Simulation summary

Q: What does PBEsol give for a (10-10) slab of trigonal BaLa2Co (P-3m1) (slab thickness = 10.5 Å)?
A: The calculated band gap Eg is 0.00 eV.

Task: estimate the sX-LDA result for a (11-20) slab of rhombohedral BaSrBiAt (R3m) (slab thickness = 10.0 Å).
Answer: calculated band gap Eg 0.83 eV

Task: estimate the HSE06 result for monoclinic Ni4Au (C2/m) (remark: doubtful: the cell isn't fully relaxed).
Answer: calculated band gap Eg 0.00 eV

Q: What does HSE06 give for monoclinic CoRhZnB (P21)?
A: The calculated band gap Eg is 0.00 eV.

Task: estimate the r2SCAN result for a (11-20) slab of hexagonal YPdAs (P63mc) (slab thickness = 6.4 Å).
Answer: calculated band gap Eg 0.23 eV

Q: What does r2SCAN+rVV10 give for a (010) slab of orthorhombic Co2Pt6Ni (Fmmm) (slab thickness = 22.5 Å)?
A: The calculated band gap Eg is 0.00 eV.

Q: What does PBEsol+DMFT give for MnPdNi6 (P-6m2)?
A: The calculated band gap Eg is 0.00 eV.

Q: What does HSE06+D3(BJ) give for Hf2PtS2Se4 (Cm)?
A: The calculated band gap Eg is 1.48 eV.

Q: What does HISS give for a two-dimensional (2D) nanosheet of rhombohedral MgBi2Te4 (R-3m) (2 layers thick)?
A: The calculated band gap Eg is 1.52 eV.

Q: What does HISS give for rhombohedral RbCrSe2 (R-3m)?
A: The calculated band gap Eg is 1.88 eV.

Task: estimate the PBEsol result for hexagonal SrHgPb (P63mc).
Answer: calculated band gap Eg 0.00 eV

Task: estimate the HSE12s+SOC result for orthorhombic NbCo (Pmma).
Answer: calculated band gap Eg 0.00 eV